Hf4CN3 in P4/mmm, (110) surface, 11.3 Å film by r2SCAN → mean nearest-neighbour (NN) spacing 2.215 Å, distance between the top and bottom atomic planes of the slab 9.333 Å, separation of the closest pair of atoms 2.139 Å
CsNpCuS3 in Cmcm, Ni substituting for Cu, site fraction 1/6 by PBEsol (remark: doubtful) → lattice constant a 3.906 Å, unit-cell edge length b 15.11 Å, unit-cell edge length c 10.05 Å, mean distance between the dopant and its 4 nearest neighbours 2.245 Å, relative variation of the volume per atom -0.605 %
Ca2Ir4Ga3Al in P-4m2 by r2SCAN → D(E) averaged from about 0.4 eV below to about 0.4 eV above EF 0.378 states/eV per atom
NpAsS in P4/nmm, neutral interstitial H, periodic cell with 24 atoms by PBEsol → greatest distance moved by any host atom 0.132 Å
FeGa5 in I4/mcm, Zn substituting for Ga (2-fold site), site fraction 1/20 by r2SCAN (remark: doubtful) → net spin magnetic moment per cell 6.804 μB
Mo4SSe5Te2 in P1, neutral S-on-Mo antisite (site 1 of 4), 24-atom cell, from the pure elements by MS-B86bl (remark: doubtful: it includes the strain energy of another functional's geometry) → formation energy 5.08 eV
Pd5AuCu2 in I4/mmm, Ag substituting for Cu, 1 in 8 by PBEsol → D(E) averaged from about 0.4 eV below to about 0.4 eV above EF 0.892 states/eV per atom
ordered Mg0.25Cd0.5Zn0.25Se in P-42m, neutral Mg-on-Zn antisite, periodic cell with 32 atoms by HSE06 → computed largest eigenvalue gap in the neighborhood of the Fermi level 2.210 eV, computed E_gap (HOMO-LUMO) 2.210 eV
MnNi4Ge, (100)-oriented slab, thickness: approx. 11 Å, indexing: ordered cell by HSE06 → D(E) averaged from about 0.2 eV below to about 0.2 eV above EF 0.223 states/eV per atom, spin polarization P close to the Fermi level 10.11 %, max. atomic spin moment ms 3.841 μB
(010)-oriented La3Co2Ga3 surface in C2/m, 10.9 Å slab by r2SCAN → mean nearest-neighbour (NN) spacing 2.526 Å, distance between the top and bottom atomic planes of the slab 9.408 Å, separation of the closest pair of atoms 2.183 Å
TaW3Mo3N7 in Cm, neutral W vacancy (site 1 of 3), 42-atom host supercell, chemical potentials taken from the elemental phases by r2SCAN → formation energy -1.94 eV
YSc5AlN7 in Cm, neutral Sc vacancy (site 3 of 5), 42-atom host supercell, chemical potentials taken from the elemental phases by HSE06 (remark: doubtful: it includes the strain energy of another functional's geometry) → formation energy 10.96 eV
ordered Ca2Sn0.5Ge0.5Te3 in C2/m by LDA → bulk elastic modulus 47 GPa
indium(III) phosphide (InP), (100)-oriented slab, ≈14 Å thick, P → Sb substitution at the outermost P sites by HISS → ionization potential 4.66 eV
Sc3Cu2Zn in P4/mmm, Hg substituting for Zn, site fraction 1/4 by PBEsol → D(E) averaged from about 0.4 eV below to about 0.4 eV above EF 0.845 states/eV per atom
(100)-oriented TiV3 surface in P4/nmm, 7.5 Å slab by r2SCAN+rVV10 → E_surf 2.55 J/m^2
PdNi2Sn4 in C2/m by r2SCAN → volume 18.7 Å³ per atom
ordered Rb1.5K0.5ZnGe in Pm, Cs substituting for Rb (site 3 of 3), site fraction 1/12 by PBEsol → substitution energy -0.04 eV
gold (Au) in Fm-3m, Sc substitutional, site fraction 1/27 by HSE06 → D(E) averaged from about 0.4 eV below to about 0.4 eV above EF 0.287 states/eV per atom
Sc4RhAu2Ag in R-3m, (10-10) surface, 5.4 Å film by r2SCAN → mean nearest-neighbour (NN) spacing 2.689 Å, distance between the top and bottom atomic planes of the slab 4.207 Å, separation of the closest pair of atoms 2.503 Å
PbZnSe2 in P6_3mc, Bi substituting for Pb, site fraction 1/8 by rev-vdW-DF2 (remark: doubtful) → substitution energy 0.77 eV
Mo4RuPt2Ni in Amm2 by optPBE-vdW → computed VBM–CBM gap 0.00 eV
Zn2Si33C35 in R3, two solute atoms far from each other by optPBE-vdW (remark: doubtful: it includes the strain energy of another functional's geometry) → pair interaction energy (negative = attractive) -0.255 eV
La2Sc in R32, Sr substituting for La (next to 6 La and 6 Sc), 1 in 16 by SevenNet-l3i5 (machine-learned potential) → substitution energy 0.61 eV